Computed values

[r2SCAN+rVV10] Sr3Sb (Pnma): plasma energy = 0.84 eV, RMS Fermi velocity = 1.93 ×10⁵ m/s, ρλ = 143 ×10⁻¹⁶ Ω m², plasma frequency along the direction where it is lowest = 0.56 eV, maximum Drude plasma frequency = 1.07 eV, resistivity × MFP along the best axis = 99.7 ×10⁻¹⁶ Ω m²